tetragonal SnPd4Sr2Sb3 (P-4m2, tetragonal), V_Sb⁰ (4-fold site), 30-atom host supercell by r²SCAN -> mean outward shift of the defect site's first shell of neighbours 0.070 Å, largest shift of a host atom 0.120 Å
cubic CuCo4Nb (F-43m, cubic), Co_Cu⁰, 24-atom host supercell by r²SCAN -> mean outward shift of the defect site's first shell of neighbours -0.008 Å, largest shift of a host atom 0.015 Å
cubic Cu4YMg (F-43m, cubic), V_Y⁰, 24-atom host supercell by r²SCAN -> mean outward shift of the defect site's first shell of neighbours -0.080 Å, largest shift of a host atom 0.442 Å
trigonal MoHfN (P3m1, trigonal), V_Mo⁰, 27-atom host supercell by r²SCAN -> mean outward shift of the defect site's first shell of neighbours 0.133 Å, largest shift of a host atom 0.136 Å
Cd2OS (Cmc21), neutral S vacancy, 32-atom cell by r²SCAN -> mean outward shift of the defect site's first shell of neighbours -0.185 Å, largest shift of a host atom 0.559 Å
trigonal ZnCdBa2O2S2 (P3m1, trigonal), V_S⁰ (next to 3 Zn), 32-atom host supercell by HSE -> mean outward shift of the defect site's first shell of neighbours -0.171 Å, largest shift of a host atom 1.172 Å
cubic Rh6IrSc (Fm-3m, cubic), V_Sc⁰, 32-atom host supercell by r²SCAN -> mean outward shift of the defect site's first shell of neighbours -0.065 Å, largest shift of a host atom 0.065 Å
La2PdGe2 (C2/m), neutral Ge-on-Pd antisite, 30-atom cell by r²SCAN -> mean outward shift of the defect site's first shell of neighbours 0.051 Å, largest shift of a host atom 0.127 Å
trigonal Mo4TaCN4 (P3m1, trigonal), V_Mo⁰ (site 4 of 4), 40-atom host supercell by r²SCAN -> mean outward shift of the defect site's first shell of neighbours 0.055 Å, largest shift of a host atom 0.135 Å
monoclinic HgSn2MgTe4 (P2/m, monoclinic), V_Sn⁰ (site 2 of 2), 32-atom host supercell by r²SCAN -> mean outward shift of the defect site's first shell of neighbours 0.033 Å, largest shift of a host atom 0.234 Å
hexagonal Cu5Au (P-62m, hexagonal), V_Cu⁰ (next to 3 Au and 9 Cu), 36-atom host supercell by r²SCAN -> mean outward shift of the defect site's first shell of neighbours -0.018 Å, largest shift of a host atom 0.144 Å
CaHfO3 (Imma), neutral Hf vacancy, 30-atom cell by r²SCAN -> mean outward shift of the defect site's first shell of neighbours 0.101 Å, largest shift of a host atom 0.187 Å
Hf4NbC4 (I4/m), neutral C vacancy, 36-atom cell by r²SCAN -> mean outward shift of the defect site's first shell of neighbours 0.077 Å, largest shift of a host atom 0.097 Å
ScIn6GaN8 (Pm), neutral N vacancy (site 7 of 8), 32-atom cell by GGA-PBEsol -> mean outward shift of the defect site's first shell of neighbours -0.003 Å, largest shift of a host atom 0.248 Å
ScInGaN3 (C2/m), neutral Sc vacancy, 24-atom cell by r²SCAN -> mean outward shift of the defect site's first shell of neighbours 0.106 Å, largest shift of a host atom 0.146 Å
rhombohedral TaSr3LiO6 (R-3c, rhombohedral), V_Sr⁰, 44-atom host supercell by GGA-PBEsol -> mean outward shift of the defect site's first shell of neighbours 0.150 Å, largest shift of a host atom 0.679 Å
Zr4SiC2 (P21/m), neutral Zr vacancy (4-fold site), 28-atom cell by r²SCAN -> mean outward shift of the defect site's first shell of neighbours 0.187 Å, largest shift of a host atom 0.220 Å
NaHF2 (Pnnm), neutral Na vacancy, 32-atom cell by GGA-PBEsol -> mean outward shift of the defect site's first shell of neighbours 0.230 Å, largest shift of a host atom 0.256 Å
YNi2GeP (I4mm), neutral Y-on-Ni antisite, 25-atom cell by r²SCAN -> mean outward shift of the defect site's first shell of neighbours 0.267 Å, largest shift of a host atom 0.362 Å
rhombohedral SnGe9Si6 (R3m, rhombohedral), V_Ge⁰ (site 5 of 9), 48-atom host supercell by r²SCAN -> mean outward shift of the defect site's first shell of neighbours -0.343 Å, largest shift of a host atom 0.367 Å
matlockite-type europium oxide chloride, V_Eu⁰, 24-atom host supercell by GGA-PBEsol -> mean outward shift of the defect site's first shell of neighbours 0.205 Å, largest shift of a host atom 0.206 Å
orthorhombic TaK7As4 (Pmn21, orthorhombic), V_As⁰ (8-fold site), 24-atom host supercell by HSE -> mean outward shift of the defect site's first shell of neighbours 0.375 Å, largest shift of a host atom 0.600 Å
trigonal Ga2InN2As (P3m1, trigonal), V_Ga⁰ (next to 4 N), 48-atom host supercell by r²SCAN -> mean outward shift of the defect site's first shell of neighbours 0.395 Å, largest shift of a host atom 0.755 Å
CuSeO4 (C2/c), neutral Se vacancy, 36-atom cell by r²SCAN -> mean outward shift of the defect site's first shell of neighbours -0.796 Å, largest shift of a host atom 1.760 Å
tetragonal Ga4NP2As (P-4m2, tetragonal), Ga_As⁰, 32-atom host supercell by r²SCAN -> mean outward shift of the defect site's first shell of neighbours 0.026 Å, largest shift of a host atom 0.091 Å
rhombohedral La8As3P3N (R-3m, rhombohedral), V_La⁰ (6-fold site), 30-atom host supercell by r²SCAN -> mean outward shift of the defect site's first shell of neighbours 0.034 Å, largest shift of a host atom 0.334 Å
In3Ga5N8 (Pm), neutral Ga vacancy (site 4 of 5), 32-atom cell by r²SCAN -> mean outward shift of the defect site's first shell of neighbours 0.237 Å, largest shift of a host atom 0.334 Å
tetragonal NiNa2H4 (I4/mmm, tetragonal), V_Na⁰, 35-atom host supercell by r²SCAN -> mean outward shift of the defect site's first shell of neighbours 0.032 Å, largest shift of a host atom 0.126 Å
rhombohedral Cd7S4Se2Te (R3m, rhombohedral), V_Se⁰ (site 2 of 2), 42-atom host supercell by HSE -> mean outward shift of the defect site's first shell of neighbours -0.327 Å, largest shift of a host atom 0.660 Å
tetragonal Pd9Mg2Ca (P4/mmm, tetragonal), V_Pd⁰ (site 1 of 4), 24-atom host supercell by r²SCAN -> mean outward shift of the defect site's first shell of neighbours 0.011 Å, largest shift of a host atom 0.020 Å
johachidolite AlCaB3O7, Al_B⁰ (site 2 of 2), 48-atom host supercell by r²SCAN -> mean outward shift of the defect site's first shell of neighbours 0.215 Å, largest shift of a host atom 0.272 Å
FePtNi2 (I4/mmm), neutral Ni vacancy (site 2 of 2), 48-atom cell by r²SCAN -> mean outward shift of the defect site's first shell of neighbours -0.020 Å, largest shift of a host atom 0.055 Å